First-principles data

When ZnNaCsS₂ (C2/c, No. 15) is calculated with SevenNet-0 (machine-learned potential) (remark: doubtful: the cell is unstable against strain in DFT), the bulk modulus is 30 GPa.